Calculated properties

cubic K₂CdF₆ (space group No. 225), keeping the Rb₂CdF₆ lattice | HSE | lowest optical-branch frequency at the BZ center (negative for an imaginary mode): -272.5 cm-1